PBE0-D3(BJ)//ωB97X-D3(BJ) gives CBrI2 → CI2 + Br (gas phase) (remark: not checked against measurements) a bond dissociation energy at 0 K of 2.65 eV. rev-vdW-DF2 gives MoO2(CH3C(O)CHC(CH2)O)(acac) adsorbed on Mo(321) (acac: acetylacetonate) a shortest bond between an Mo atom of the adsorbate and an Mo atom of the surface of 2.62 Å, a minimum adsorbate–surface C–Mo distance of 2.23 Å, a minimum adsorbate–surface H–Mo distance of 2.06 Å, a minimum adsorbate–surface O–Mo distance of 1.93 Å, a longest intra-adsorbate C-C bond length of 1.52 Å and a maximum Mo–O bond distance in the adsorbate of 2.16 Å. r2SCAN+rVV10 gives a freestanding HfO2 membrane with (101) faces and 8 cation layers, derived from the polar oIII polymorph (Pca2_1) (polar axis c, with 1 × (3 O replaced by 2 N) on each face per 36 Å² cell, faces named by its polarization as cut) (remark: not checked against measurements; the film left that phase as it relaxed, and what it became depends on the search) a layer-resolved ECoN, cation layer 1 from the positive (P+) polar surface of 4.7, a layer-resolved ECoN, cation layer 2 from the positive (P+) polar surface of 6.1, a layer-resolved ECoN, cation layer 3 from the positive (P+) polar surface of 6.3, a layer-resolved ECoN, cation layer 4 from the positive (P+) polar surface of 5.9, a layer-resolved ECoN, cation layer 5 from the positive (P+) polar surface of 5.9 and a layer-resolved ECoN, cation layer 6 from the positive (P+) polar surface of 6.3. rev-vdW-DF2 predicts that SiH3I adsorbed on Si-terminated ZrSi2(021) (axes c < a < b) (remark: this method missed its lab check on binding energies) has a ΔG of adsorption at 200 °C and a pressure of 10 Pa, harmonic adsorbate model of 0.65 eV, a ΔG of adsorption at 300 °C and a pressure of 10 Pa, harmonic adsorbate model of 0.89 eV and a ΔG of adsorption at 400 °C and a pressure of 10 Pa, harmonic adsorbate model of 1.13 eV. PBEsol ΔSCF on r2SCAN+rVV10 geometries gives a surface Cu atom (bonded to 9 Cu, and to Si of the adsorbate; level with the adsorbate-free surface's top heavy atom; Cu-Cu 2.49 to 2.59 Å, Cu-adsorbate Si 2.36 Å; one of 2 alike) beside reacted Si2H6 (split into 2 × SiH3 (on Cu)) on bare Cu(111) (coverage 1.14 per nm²) (remark: its lab check passed, but had no case like this; other products may be lower) an E_B(Cu 2p3/2) (E_F = 0, calibrated to one experimental line) of 932.98 eV and a ΔBE(Cu 2p3/2) vs. the substrate peak of 0.17 eV. detailed balance with unit sticking on r2SCAN+rVV10//rev-vdW-DF2 predicts that Ir(211) with adsorbed CH3C(CH2)OH (remark: the same calculation in rev-vdW-DF2 missed its lab check on binding energies) has a log10 of the thermal desorption rate constant k_des in s⁻¹ at 200 °C of -7.7, a log10 of the thermal desorption rate constant k_des in s⁻¹ at 300 °C of -3.3 and a log10 of the thermal desorption rate constant k_des in s⁻¹ at 400 °C of -0.2. r2SCAN+rVV10 gives MoO2Cl2 adsorbed on TiN(111) fully covered by NH groups sitting where the next N atoms would be (simulation cell cross-section 0.93 nm²) (remark: crowded by its periodic images; the adsorbed molecule is an ion) a change in the cell's dipole moment on adsorption (positive if its positive end points outward) of -1.22 e Å, an adsorbate-induced work function shift of 2.37 eV, a zero-point vibrational energy correction to E_ads of 0.00 eV and an entropy change on adsorption (harmonic approximation, 250 °C, 1 bar) of -154 J/(mol K). PBEsol ΔSCF on r2SCAN geometries gives an O atom (bonded to 1 H at 1.00 Å and 3 Al at 1.91 to 2.09 Å; bonded to the added H; 3.5 Å into the amorphous Al2O3 from the electrode's outer plane) at interstitial H (2.5 Å into the amorphous Al2O3 from the electrode's outer plane) in a stack of amorphous Al2O3 between TiN(001) electrodes with 5.2 more O per nm² (remark: atoms' shifts narrowly missed their lab check; one small model of the interface; the stack has a lower, rebuilt form; the shift's zero is unsure by a few tenths of an eV) a shift in the oxygen 1s core-electron binding energy from its mean between 3 and 5.5 Å from the metal in defect-free amorphous Al2O3 of 1.05 eV, an O 1s core-level shift in the initial-state approximation, referenced to the average over sites 3–5.5 Å from the metal in defect-free a-Al2O3 of 1.01 eV and a final-state contribution to the O 1s core-level shift relative to the average line 3 to 5.5 Å from the metal in defect-free amorphous Al2O3 of 0.04 eV. transition-state theory on optB88-vdW//r2SCAN+rVV10 gives the reaction [C11H19O2]* + Ru(EtCp)2 → EtCp* + [C11H19O2]Ru(EtCp)* (Ru(EtCp)2 = bis(ethylcyclopentadienyl)ruthenium) at a full inhibitor layer of 2,2,6,6-tetramethyl-3,5-heptanedione (enol) (bound by Hthd + OH* → C11H19O2* + H2O; 1.4 per nm²), less one molecule per cell, on amorphous SiO2 with 4.1 OH per nm² (1.45 nm² cell, gas at 10 Pa) (remark: not checked against measurements; from a constrained structure, not a true saddle; one patch of a glass that a learned potential made; the slab has a lower form; with estimated vibrations) a base-10 logarithm of the unimolecular rate constant from the adsorbed state in s⁻¹ at 250 °C of -48.3. r2SCAN predicts that a Cu_{La} center in hexagonal lanthanum(III) oxide (P-3m1, no. 164) (most stable configuration of each charge state) (remark: not checked against measurements) has a defect relaxation volume in charge state -2 at E_F = E_VBM of 5.2 Å^3, a relaxation volume at charge -2, Fermi level at the bottom of the conduction band of 4.6 Å^3, a change in formation energy per unit tensile biaxial strain in the (001) plane for charge state -2 with the Fermi level at the valence band maximum of -98 meV/%, a rate of change of the formation energy with uniaxial-stress tensile strain along [100], q = -2, Fermi energy at the valence band edge, lowest value over orientations of -21 meV/% and a max. dE_f/dε over orientations (uniaxial stress ∥ [100], tensile ε > 0, q = -2, E_F = E_VBM) of -14 meV/%. r2SCAN predicts that a Zn atom (bonded to 5 O; 2.98 Å from the defect) at an O vacancy holding two H (charge +2; as one H on metal and a hydroxyl; the missing O was bonded to 3 In and 1 Ga; nearest metals In at 2.1 Å, In at 2.2 Å, Ga at 2.3 Å, In at 2.4 Å and Ga at 3.4 Å) in InGaZnO4 in the amorphous phase (remark: such values missed their lab check; a learned potential made the glass) has a ⁶⁷Zn quadrupole coupling C_Q (eQV_zz/h) of -12.1 MHz and an asymmetry η_Q of the quadrupole coupling tensor of 0.77. r2SCAN-D4//ωB97X-D3(BJ) gives the gas-phase dissociation Ir(acac)(CO)2 → Ir(acac)(CO) + CO (acac: acetylacetonato) (remark: not checked against measurements) a bond dissociation energy at 0 K of 3.22 eV. PBEsol ΔSCF on r2SCAN geometries gives the Al_{Si}–N_{Si} pair in elemental silicon (charge 0, atom: Al with 1 N at 2.12 Å and 3 Si at 2.47 Å, part of the defect) (remark: such values missed their lab check, which had only other elements; one k-point can split like atoms by about 0.3 eV) an Al 2p XPS chemical shift vs. Al on the Si site (q = -1) of 1.46 eV. r2SCAN+rVV10 gives Mg-doped tetragonal (P42/nmc) HfO2 with Mg on 3.12% of cation sites and compensating vacancies on 1.56% of O sites (in-plane lattice fixed to the polar phase's (111) plane at -2% biaxial strain, most stable orientation of this phase, one Hf31MgO63 special quasirandom structure) (remark: the tetragonal cell is distorted, and is tetragonal only on average) an average Bader charge of Mg of 1.76 e, an average Bader charge of Hf of 2.73 e and an average Bader charge of O of -1.37 e. harmonic transition-state theory on RPBE//rev-vdW-DF2 gives CHNC(CH3)NC* → CNC(CH3)NC* + H* on Ni(111) a base-10 logarithm of the forward reaction rate constant in s⁻¹ at 200 °C of 13.0, a base-10 logarithm of the forward reaction rate constant in s⁻¹ at 300 °C of 13.1, a base-10 logarithm of the forward reaction rate constant in s⁻¹ at 400 °C of 13.1 and a lg(k_rev/s⁻¹) at 300 °C, site-normalised, unit coverages of 4.2. B3LYP-D4/C-PCM with no outer waters gives the aqueous [Hf(HPO4)(OH)3(H2O)2]⁻ ion (distorted octahedral, singlet, ligand bound by 1 phosphoryl O, protonated at phosphoryl O; ligand, in any protonation state: phosphate) a highest harmonic frequency of 3847 cm-1. r2SCAN gives a Ga atom (bonded to 4 O; 3.11 Å from the defect) at interstitial H (charge -1; as a hydroxyl; nearest metals In at 2.6 Å, In at 2.8 Å, In at 2.9 Å, Ga at 3.0 Å and In at 3.1 Å) in amorphous In-Ga-Zn oxide (In:Ga:Zn = 2:2:1) (remark: such values missed their lab check; a learned potential made the glass; the structure isn't a minimum in HSE06; metals trap two of the electrons, and in HSE06 such forms are almost never as stable as charge +1; includes a lasting rearrangement of the glass) a ⁷¹Ga quadrupolar coupling constant C_Q of 12.6 MHz and an asymmetry η_Q of the quadrupole coupling tensor of 0.30. r2SCAN-D4/SMD//B3LYP-D4 with 12 explicit outer waters gives the aqueous half-reaction [Cu(C2H3N3)2(H2O)3]²⁺ + e⁻ ⇌ [Cu(C2H3N3)2(H2O)]⁺ + 2 H2O (ligand, in any protonation state: 1,2,4-triazole) (remark: the method's mean absolute error on like measurements is 0.30 V) a standard half-cell reduction potential versus SHE of 0.12 V. rev-vdW-DF2 gives BMe3 adsorbed on bare RuAl(110) (molecular adsorption, coverage 1.00 nm⁻²) (remark: the same calculation in r2SCAN+rVV10 missed its lab check) an adsorption energy E_ads (negative = exothermic) of -1.05 eV. r2SCAN-D4//ωB97X-D3(BJ) gives the gas-phase ion-pair formation e⁻ + Pd(hfac) → Pd⁺ + hfac⁻ + e⁻ (hfac: hexafluoroacetylacetonato) (remark: not checked against measurements) a thermodynamic threshold energy at 0 K of 7.71 eV. ωB97M-V//ωB97X-D3(BJ) gives the gas-phase dissociation SnH2Ph⁻ → SnHPh + H⁻ (remark: not checked against measurements) a reaction energy for dissociation at 0 K of 3.15 eV. r2SCAN predicts that an O atom (bonded to 3 Ga; 2.72 Å from the defect) at interstitial H (charge +1; as a hydroxyl; nearest metals Ga at 2.4 Å, Ga at 2.6 Å, Ga at 2.6 Å, Ga at 3.1 Å and Ga at 3.4 Å) in Ga2O3 in the amorphous phase (remark: not checked against measurements; a learned potential made the glass; includes a lasting rearrangement of the glass; without the cell's charged background, about 0.2 eV higher per unit of positive charge; with the core hole its sign may differ) has an O 1s XPS binding energy shift (initial-state approximation) referenced to the mean of all O sites in the defect-free film of 0.25 eV and a change in the atom's initial-state O 1s binding energy on introducing the defect of 0.12 eV. r2SCAN on HSE06 geometries predicts that a Ga_{Al} center in α-aluminium oxide (R-3c, no. 167) (charge +1, spin 1/2, about C1 symmetry, nucleus: O with 3 Al at 1.85 to 2.03 Å, with the most spin) has an oxygen-17 quadrupole coupling constant (QCC) of -8.36 MHz and an atomic spin population (Voronoi partitioning) of 0.501 electrons. r2SCAN+rVV10 predicts that a proton bound to O at the 180° domain wall on (010) in polar orthorhombic (Pca21) ZrO2 (with the tetragonal pattern reversed and the polar layers in register, which is locally Pbca, charge +1, defect at (0.25, 0.75, 0.25) of the non-polar parent's cell, 3-fold O site, one defect per 54 Å² of wall, wall moving with oxygen crossing the cation plane) (remark: not checked against measurements; uncorrected for its images' field, which can attract the wall) has an energy barrier for the domain wall to step through the defect in the easier direction of 0.655 eV, an E_a for the wall step through the defect, harder direction of 0.697 eV, an overall DW propagation barrier across the defect site (easier direction) of 0.727 eV and a highest overall energy barrier for domain-wall motion past the defect in the harder direction of 0.744 eV.